{"formula": "Sr₂Pt₂Sn₃", "sg": "C2/m, No. 12", "xc": "DFT (r2SCAN)", "mean Bader basin volume (Sr) [Å³]": 19.7, "mean Bader basin volume (Pt) [Å³]": 28.4, "mean Bader basin volume (Sn) [Å³]": 26.4}